Calculated properties

Within r²SCAN+rVV10, Re_4 cluster adsorbed on Cu(100) (minimum-energy piled-up or vertical arrangement) (remark: the heaped form may be barely stable, or a saddle) is found to have a minimum Re–Re distance within the cluster of 2.29 Å, a closest contact with a surface Cu atom of 2.47 Å, a q_B(cluster) of 0.25 e, a Hirshfeld net spin population N↑ − N↓ of the cluster of 1.9 Bohr magnetons and an adhesion energy relative to the free cluster frozen in its supported geometry (positive = bound) of 9.21 eV.
The reaction Zn(CF3COO)2* → Zn vacancy + Zn(CF3COO)2(g) at a top Zn atom (originally bonded to 5 F) on ZnF2 (110) surface (simulation cell with a 1.65 nm² cross-section parallel to the surface) was studied in HSE06-D3(BJ)//r²SCAN+rVV10 (remark: not checked against measurements; a state may be metastable), where its desorption energy of the etching product equals 3.59 eV.
Within GGA-PBEsol, a W monomer on bare GaAs(110) (adsorbate–surface reactions permitted) (remark: the same calculation in r2SCAN+rVV10 missed its lab check; may include a change of the surface itself; an atom lies within the surface; it reacts with the surface, and a lower structure may well be missing) is found to have a −E_ads, relative to the free atom (positive for stable adsorption) of 5.95 eV.
Within r²SCAN, wurtzite ZnO containing 8.33 at.% cadmium relative to total cations ((0001) film, ε_xx = ε_yy = +1%, single SQS cell (Zn44Cd4O48)) (remark: not checked against measurements) is found to have a unit-cell dimension a of 3.300 Å and a unit-cell edge c of 5.191 Å.
the aqueous reaction SiF3(SiH3) + NH2OH → SiF3(ONH2) + SiH4 (undissociated molecules at 1 mol/L in pure water, no explicit solvent) was studied in PBE0-D3(BJ)/SMD//B3LYP-D4 (remark: checked against only a few measurements), where its free energy of reaction ΔG_r (T = 25 °C) equals -82.5 kJ mol⁻¹.
The recoil ejection of F from the surface of Si(111), with one H on each top Si atom, then modified (added HF: 3.5 per nm²) (kick along the outward normal to the F atom, which has 1 F-Si bond to the surface and lies 0.28 Å below the highest atom, 1.15 nm² cell at 0 K) was studied in RPBE on r²SCAN geometries (remark: the same calculation in r2SCAN missed its lab check on differences between elements' cohesive energies), where its energy required to fully detach neutral F without re-optimisation of any atomic positions equals 6.43 eV.
the reaction of the F⁻ anion with SiH2(GeH3)–GeH3 (model compound for SiGe) that cleaves the Si–Ge linkage in water (microsolvated by 4 extra waters, 1 mol/L etchant, associative route) was studied in LC-ωPBE-D3(BJ)/SMD//B3LYP-D4 (remark: this method missed its lab check; the change with temperature is unreliable; ωB97M-V's barriers for Ge and SiGe are far above those from measured etch rates), where its base-10 logarithm of the per-bond Eyring rate in s⁻¹ at 80 °C and an etchant concentration of 1 mol L⁻¹ equals -2.7.
Within ωB97X-D3(BJ), the reaction of WOF4 with CH3CH2OH to form WO(CH3CH2O)F3 and HF in the gas phase is found to have a distance between the newly bonded W and O atoms in the first product of 1.85 Å, a BO_Mayer(W–O) of the new bond in product 1 of 1.19, a Hirshfeld charge q(W) in the first product of 0.93 e, a H-F bond length in the second product (bond formed by the reaction) of 0.93 Å and a Mayer bond index for the H-F bond formed in the second product of 0.97.
An O atom (neighbours Ga at 2.05 Å (which has 5 O), In at 2.16 Å (5 O), In at 2.21 Å (4 O), In at 2.23 Å (5 O); 2.44 Å from the defect) at an O vacancy (charge 0; the missing O was bonded to 2 In and 1 Ga; nearest metals In at 2.4 Å, In at 2.5 Å, Ga at 3.1 Å, Ga at 3.4 Å and In at 3.5 Å) in amorphous InGaZnO4 with a low mass density of 5.24 g cm⁻³ was studied in r²SCAN with a full core hole (remark: such values missed their lab check; a learned potential made the glass), where its defect-induced shift of the same atom's O K-edge onset equals -0.22 eV and its shift of the intensity-weighted mean energy of the O K-edge absorption vs. the same atom with the defect absent equals -0.07 eV.
A pair made of an In-on-Sn substitution and a Nb-on-Sn substitution (InSn–NbSn) in rutile SnO2 (charge +1, spin 1/2, about Cs symmetry, nucleus: O with 2 Sn at 2.16 to 2.18 Å and 1 In at 2.28 Å, with the most spin) was studied in DD-PBE0 on HSE06 geometries, where its isotropic hyperfine interaction with the oxygen-17 nucleus equals -51.3 MHz, its uniaxial hyperfine constant b of the oxygen-17 nucleus (A∥ = a + 2b) equals -131 MHz, its ¹⁷O NQCC equals -13.5 MHz and its Voronoi atomic spin population ρ equals 0.895 electrons.
Within HSE, a pair made of a Ta-on-Hf substitution and H at an interstitial site (Ta_Hf–H_i) in monoclinic HfO2 (charge +1, spin 1/2, about C1 symmetry, nucleus: O with 1 Ta at 2.15 Å and 3 Hf at 2.16 to 2.25 Å, 2.15 Å from the atom with the most spin) (remark: this charge is never the stable one) is found to have a ¹⁷O principal hyperfine coupling constant (smallest in magnitude) of 1.57 MHz, a ¹⁷O principal hyperfine coupling constant (middle by magnitude) of 2.75 MHz, an oxygen-17 hyperfine interaction tensor eigenvalue farthest from zero of -7.51 MHz and a core spin-polarisation contribution to A_iso(¹⁷O) of 1.10 MHz.
CH3CH2O adsorbed on Ru(0001) precovered with 3.1 Me-amd per nm² (1.59 nm² cell, Me-amd: N,N'-dimethylacetamidinate) was studied in rev-vdW-DF2, where its minimum bond length from adsorbed-species oxygen to surface ruthenium equals 2.14 Å, its C-H bond length of the adsorbed species equals 1.10 Å, its length of the C–C bond in the adsorbed state equals 1.52 Å and its C-O bond length of the adsorbed species equals 1.43 Å.
Within transition-state theory on r²SCAN+rVV10, a lone Rh adatom at a square-microfaceted A step on Au(111) (remark: this method missed its lab check on barriers; the adatom is metastable, as it's lower once it enters or rearranges the surface; only a scale, as the barrier is under 3 kT) is found to have a terrace hopping rate per path at 250 °C of 1.4e+11 s⁻¹ and a terrace hopping rate per path at 400 °C of 2.5e+11 s⁻¹.
Within LAK with a full core hole on r²SCAN geometries, the mean spectrum of 8 random O atoms in amorphous In-Ga-Zn oxide (In:Ga:Zn = 2:2:1) (defect-free, quenched sample 6, 1 eV broadening, energy scale calibrated to ZnO's measured peak) (remark: not checked against measurements; a learned potential made the glass) is found to have an O K-edge peak absorption cross section (single peak) of 0.91 Mb.
Within r²SCAN on HSE06 geometries, F on O's site next to interstitial H in cubic Y2O3 in Ia-3 (charge -1, spin 1/2, about C1 symmetry) is found to have a sum of F atomic spin populations of 0.00 electrons, a sum of H atomic spin populations of 0.00 electrons, a sum of O atomic spin populations of 0.37 electrons and a sum of Y atomic spin populations of 0.62 electrons.
An isolated 1.75 nm thick (0001) slab of hexagonal TaSi2 in P6_222 (8-layer slab) was studied in RPBE on rescaled r²SCAN geometries, where its density of states at the Fermi level equals 0.651 states/(eV atom).
C substituting for O together with added H near the amorphous SiO2/amorphous InGaZnO4 interface (structural model 2) (within non-crystalline SiO2, 1.7 Å from interface no. 1) was studied in TASK (remark: one site in one model; the passivant doesn't stay bonded at the defect; a nearby site is lower; a lower state of another sort isn't counted; includes a wider rearrangement of the stack; an unsure charge correction; the same calculation in HSE06 missed its lab check), where its E(+5/+4) − E_V, with E_V of amorphous InGaZnO4 equals 0.54 eV.
Within GGA-PBEsol, Mg-for-Co substitution at the coincidence-site-lattice interface of CoSi2(111) (Si-terminated) and Ru(0001) (area per solute 0.86 nm², surface cell ratio 7:13, relative rotation 5.2°, residual Ru strain 2% / 2%) (remark: not checked against measurements; an idealized interface, with no sites tried inside the Ru) is found to have a segregation energy from its most stable form, off the lattice sites beside an empty Co site, in bulk CoSi2 (negative if bound) (most stable site) of -2.46 eV.
Randomly distributed substitutional In on Si sites in orthorhombic TiSi2 in Fddd (Si-site fraction 18%, overall site fraction 11.9/100, no phonons, direction-averaged) was studied in r²SCAN + Kubo-Greenwood on PBEsol geometries, where its electrical resistivity in the T → 0 limit equals 57.2 micro-ohm cm and its residual resistivity per unit defect concentration equals 4.8 μΩ cm per % of sites.
[Zn(C6H18N4)(H2O)2]²⁺ dissolved in water (distorted octahedral, singlet, ligand bound by 4 amine N; ligand, in any protonation state: triethylenetetramine) was studied in ωB97M-V/SMD//B3LYP-D4 with no outer waters, where its IAO charge on Zn equals 1.50 e, its intrinsic atomic orbital charge on the triethylenetetramine ligand equals 0.40 e, its mean net charge per inner-sphere water molecule in the intrinsic atomic orbital basis equals 0.05 e and its highest IAO charge on any H atom equals 0.429 e.
Within RPBE on rescaled r²SCAN geometries, F bound to the Ti vacancy in tetragonal TaTiN2 in I4_1/amd (F with 6 N, 2 Ta, 1 Ti neighbours, energy includes forming the Ti vacancy, F source HF with H2 as by-product, removed Ti to the pure element) (remark: not checked against measurements; the real crystal is probably full of vacancies, unlike this ideal one) is found to have a solution energy without ZPE correction of 4.15 eV and a ZPE-corrected solution energy (ZPE from r2SCAN) of 4.12 eV.
The reaction O-SiMe2(NMe2)* + O3 → O-SiMe(NMe2)(OOOMe)* (oxidant's insertion; following O-H* + SiMe2(NMe2)2 → O-SiMe2(NMe2)* + HNMe2; the grafted Si is bonded to one O of the surface) on OH-terminated α-cristobalite SiO2(101), 4.9 single SiOH/nm² (cell cross-section 1.63 nm² parallel to the surface) was studied in rev-vdW-DF2//r²SCAN+rVV10 (remark: not checked against measurements), where its ΔE_ads before reaction (negative if bound) equals -0.22 eV and its reaction energy ΔE, separated reactants → product equals -2.67 eV.
Within rev-vdW-DF2//r²SCAN+rVV10, AlN(0001) with every outermost Al singly capped (OH:H2O = 3:1), after adsorptive uptake of 2.0 HCl nm⁻² (simulation cell with a 1.00 nm² cross-section parallel to the surface) (remark: a rebuilt layer, which a real surface needn't reach; the polar slab has an unscreened field; the starting surface has a lower form) is found to have a change in the vacuum level from the unmodified surface, with potentials aligned deep in the slab of 1.23 eV.
Within HISS, O vacancy with added N near the amorphous HfO2/amorphous In3GaZn2O8 interface (within non-crystalline In3GaZn2O8, 2.9 Å from interface no. 1) (remark: one site in one model; the passivant doesn't stay bonded at the defect; includes a wider rearrangement of the stack; its depth differs with its charge; the same calculation in HSE06 missed its lab check) is found to have an E(+5/+4) − E_V, with E_V of amorphous In3GaZn2O8 of 1.43 eV.